DFT results

Sc₂MnCuSn₄ (space group Amm2, orthorhombic) by PBEsol => magnetic moment per atom 0.27 μB per atom
NbMn2Fe (space group P4/mmm) by r2SCAN (remark: doubtful: it relaxed to a cell whose proportions differ from the given one's by over 8%) => magnetic moment per atom 1.88 μB per atom
LiVPO₅ (space group C2/m, monoclinic) by HSE03 => magnetic moment per atom 0.12 μB per atom
NpSbSe (space group P4/nmm, tetragonal) by LDA => magnetic moment per atom 1.24 μB per atom
TiV₃In₂Si₂ (space group P3m1, trigonal) by PBEsol => magnetic moment per atom 0.02 μB per atom
Ni2In-type Mn2Sn (space group P63/mmc), spins alternating (11-20) planes by r2SCAN => magnetic moment per atom 0.00 μB per atom [expt.: Mn2Sn (P63/mmc): saturation moment per atom 0.9 μB]
PbFe₂F₆ (space group P-31m, trigonal) by PBEsol => magnetic moment per atom 0.89 μB per atom
K₂NiCoH₆ (space group P-3m1, trigonal) by r2SCAN => magnetic moment per atom 0.10 μB per atom
Co₃Ni (space group P6₃/mmc, hexagonal), at 8 GPa by PBEsol => magnetic moment per atom 1.35 μB per atom
MgCdCo₂Ni₂In₂ (space group P-4m2, tetragonal), at 4 GPa by HSE06 => magnetic moment per atom 0.42 μB per atom
BaFeNiP₂O₈ (space group R3, rhombohedral) by HSE06 => magnetic moment per atom 0.46 μB per atom
Mg₇MnO₈ (space group P4/mmm, tetragonal), +1% uniaxial strain along [110], other dimensions held by HSE06 => magnetic moment per atom 0.31 μB per atom
PuGa₂ (space group P6/mmm, hexagonal) by PBEsol+SOC => magnetic moment per atom 1.64 μB per atom
Sb₄MnSe₈ (space group R-3m, rhombohedral), on the lattice of Ti4MnSe8 by PBEsol => magnetic moment per atom 0.26 μB per atom
BaIrGeO₆ (space group P312, trigonal), -1% biaxial strain in the (0001) plane by PBEsol => magnetic moment per atom 0.23 μB per atom
Zr2MnNi2 (space group Immm) by SCAN => magnetic moment per atom 0.69 μB per atom
HfMnRhCu (space group P-42m, tetragonal) by PBEsol => magnetic moment per atom 0.88 μB per atom
RbFeCl3 (space group Pm-3m) by revTPSS => magnetic moment per atom 0.00 μB per atom
CoAg₂ (space group I4/mmm, tetragonal) by PBEsol => magnetic moment per atom 0.56 μB per atom
UPt (space group Cmcm, orthorhombic), +3.6% biaxial strain in the (001) plane by WC (remark: doubtful: a label or description may not fit the structure that was computed) => magnetic moment per atom 0.59 μB per atom [expt.: unstrained UPt (CrB type, Cmcm): saturation moment per atom 0.113 μB]
Pb₂Cr₃As₂O₂ (space group I-4m2, tetragonal) by LDA => magnetic moment per atom 0.38 μB per atom
Sc₂MnTeO₈ (space group Cmmm, orthorhombic), spins alternating (001) planes by PBEsol => magnetic moment per atom 0.00 μB per atom
CdMn₂O₄ (cadmium manganite) (space group Imma, orthorhombic) by r²SCAN+rVV10 => magnetic moment per atom 0.29 μB per atom
ErB₂C (space group Pmma, orthorhombic) by HISS => magnetic moment per atom 0.73 μB per atom